## Au2NiRu in P4mm, tetragonal
PBEsol+DMFT results
largest lasting moment of a d shell in the paramagnet: 0.373 μB
largest instantaneous moment of a d shell: 1.609 μB
mass enhancement of the quasiparticles: 1.465

## BaPd2Ga in R-3m
PBEsol+DMFT results
largest lasting moment of a d shell in the paramagnet: 0.014 μB
largest instantaneous moment of a d shell: 0.599 μB
mass enhancement of the quasiparticles: 1.006

## ordered Mo0.5W0.5N in P-6m2, hexagonal, superlattice, 1/1 stacking
PBEsol+DMFT results
largest lasting moment of a d shell in the paramagnet: 0.137 μB
largest instantaneous moment of a d shell: 1.715 μB
mass enhancement of the quasiparticles: 1.085

## RuPt5 in Cmmm, orthorhombic
PBEsol+DMFT results
largest lasting moment of a d shell in the paramagnet: 0.454 μB
largest instantaneous moment of a d shell: 1.660 μB
mass enhancement of the quasiparticles: 1.123

## TaMoMnGe in F-43m
PBEsol+DMFT results
largest lasting moment of a d shell in the paramagnet: 1.391 μB
largest instantaneous moment of a d shell: 2.344 μB
mass enhancement of the quasiparticles: 2.158

## Ni4LuYSb2 in P-6m2, hexagonal, superlattice, 1/1 stacking
PBEsol+DMFT results
largest lasting moment of a d shell in the paramagnet: 0.084 μB
largest instantaneous moment of a d shell: 0.970 μB
mass enhancement of the quasiparticles: 1.292

## Fe2B in I4/mcm
PBEsol+DMFT results
largest lasting moment of a d shell in the paramagnet: 0.857 μB
largest instantaneous moment of a d shell: 1.929 μB
mass enhancement of the quasiparticles: 2.099

## RhLaBN in P4/nmm, tetragonal
PBEsol+DMFT results
largest lasting moment of a d shell in the paramagnet: 0.025 μB
largest instantaneous moment of a d shell: 1.222 μB
mass enhancement of the quasiparticles: 1.024

## NiCoPt4 in P4/mmm, tetragonal, superlattice, 1/1 stacking
PBEsol+DMFT results
largest lasting moment of a d shell in the paramagnet: 1.305 μB
largest instantaneous moment of a d shell: 1.792 μB
mass enhancement of the quasiparticles: 2.077

## NbS2H, two-dimensional structure, two monolayers stacked with a 180° twist, sulfur above niobium
PBEsol+DMFT results
largest lasting moment of a d shell in the paramagnet: 0.069 μB
largest instantaneous moment of a d shell: 1.644 μB

## HfTi2CrC2N2 in Cm, monoclinic, superlattice, 2/2 stacking
PBEsol+DMFT results
largest lasting moment of a d shell in the paramagnet: 1.726 μB
largest instantaneous moment of a d shell: 2.430 μB

## NiTaP in Pnma, orthorhombic
PBEsol+DMFT results
largest lasting moment of a d shell in the paramagnet: 0.014 μB
largest instantaneous moment of a d shell: 0.982 μB
mass enhancement of the quasiparticles: 1.075

## ordered FeCo2Al0.5Ga0.5 in P4/nmm, tetragonal, superlattice, 2/2 stacking
PBEsol+DMFT results
largest lasting moment of a d shell in the paramagnet: 2.594 μB
largest instantaneous moment of a d shell: 2.796 μB

## FeV2 in I4/mmm, tetragonal
PBEsol+DMFT results
largest lasting moment of a d shell in the paramagnet: 0.375 μB
largest instantaneous moment of a d shell: 1.863 μB
mass enhancement of the quasiparticles: 1.488

## VCaSrO3 in P2/m, monoclinic, superlattice, 1/1 stacking
PBEsol+DMFT results
remark: not the ground state
largest lasting moment of a d shell in the paramagnet: 2.929 μB
largest instantaneous moment of a d shell: 3.005 μB

## Rh2VMn in P4/mmm, tetragonal, superlattice, 3/3 stacking
PBEsol+DMFT results
remark: not the ground state
largest lasting moment of a d shell in the paramagnet: 3.417 μB
largest instantaneous moment of a d shell: 3.619 μB